At the HSE06 level, Pb₃Sn₂Se₅ (I4/mmm) shows a calculated smallest direct gap of 0.197 eV. At the LDA level, ZnN₂O₆ (Pa-3) (uniaxially strained by -2.4% along [110], zero transverse strain) shows a calculated smallest direct gap of 3.292 eV.